monoclinic PtSe₄Sn (#12), S(Se) (next to 2 Pt and 1 Sn), 1/24 substitution by r²SCAN+D3(BJ) (remark: doubtful: the reference from which the result counts may be unsound) => substitution energy -0.1 eV
IrSn₂, thin film exposing the (311) face, film thickness ~8 Å by BEEF-vdW => density of states within about 0.2 eV of the Fermi level 0.755 states/eV per atom
tetragonal Ba₃ClInSe₄ (#140), neutral Inᵢ, 36-atom supercell by HSE06 (remark: doubtful: a missing or small moment may come from starting with too little spin, or none) => computed widest gap near the Fermi level 1.397 eV, computed gap between filled and empty levels 0.000 eV
orthorhombic GeOSr₃ (#62), (1 0 0) surface, 3.5 Å thick layer by PBEsol => electron affinity 2.5 eV
orthorhombic CuGeO₃, P(Ge), 1/6 substitution by r²SCAN+rVV10 (remark: not the ground state) => net spin moment of the cell 5 μB, largest spin moment on one atom 0.668 μB
monoclinic CoScSi₂Ti (#12), Fe(Co), 1/6 substitution by HSE06 => substitution energy 1.0 eV
IrAgCu6 (P4/mmm), neutral Cu vacancy (next to 2 Ag, 8 Cu and 2 Ir), 32-atom cell, from the pure elements by LDA (remark: doubtful: it includes the strain energy of another functional's geometry) => formation energy 1.8 eV
trigonal PtRh₂ (#164), (0001) surface, 19.9 Å thick layer by r2SCAN => surface energy 2.5 J/m²
Hf2Ti3CN4 (I4mm), (110) surface, 8.7 Å film by r²SCAN+SOC (remark: doubtful: it includes the strain energy of another functional's geometry) => surface energy 1.5 J/m²
monoclinic HfInPt₄ (#11) by vdW-DF-cx => density of states within about 0.4 eV of the Fermi level 0.362 states/eV per atom
tetragonal InSe₄Y₈ (#87), (1 0 1) surface, 7.5 Å thick layer by r2SCAN => mean distance to the nearest neighbour 2.823 Å, distance between the film's outermost nuclei 6.585 Å, shortest distance between two atoms 2.674 Å
tetragonal CoNi₂Pd (#119), (1 0 0) surface, 5.4 Å thick layer by HISS (remark: doubtful: the run may have ended in a false, metastable or unconverged electronic or spin state) => work function 4.2 eV
anti-CdI2-type Ti2O (P-3m1), Nb substituting for Ti, 1 in 18 by r2SCAN => density of states within about 0.4 eV of the Fermi level 0.385 states/eV per atom
monoclinic O₄WZn, Te(Zn), 1/4 substitution by r²SCAN+D3(BJ)-ATM => substitution energy 5.4 eV
monoclinic Cl₃LiZn (#12), two-dimensional structure, 1-layer by HSE06+D3 => ionization potential 8.9 eV
monoclinic Al₃N₂O₆Sc₃ (#12), Sn(Sc) (4-fold site), 1/6 substitution by r2SCAN (remark: doubtful: the moment doesn't fit the electron count, so bands are partly filled on this k-mesh) => net spin moment of the cell 0.875 μB, largest spin moment on one atom 0.142 μB
MgLa2Au3Ga4 (P-4m2), neutral Ga vacancy (site 2 of 3), 30-atom cell, from the pure elements by r2SCAN => formation energy 1.4 eV
monoclinic PbTe₄Y₂ (#12), (0 0 1) surface, 20.4 Å thick layer by BEEF-vdW => electron affinity 5.1 eV
δ-Al₃Pd₂, Hf(Al) (6-fold site), 1/27 substitution by MS-PBEl => density of states within about 0.4 eV of the Fermi level 0.241 states/eV per atom
L10 IrV (#123) by PBEsol => density of states within about 0.4 eV of the Fermi level 1.058 states/eV per atom
tetragonal In₂SbSe (#123), (1 1 0) surface, 11.9 Å thick layer by HSE06 (remark: doubtful: it includes the strain energy of another functional's geometry) => surface energy 0.2 J/m²
Pb2SBr2 (Cmcm) by r²SCAN+rVV10 => formation energy -1.0 eV per atom
rhombohedral CrFe₃Nb₂ (#166), Mo(Cr), 1/4 substitution by HSE12s => density of states within about 0.4 eV of the Fermi level 0.784 states/eV per atom
trigonal KRhTe₂ (#164), Ru(Rh), 1/9 substitution by r2SCAN => substitution energy 1.2 eV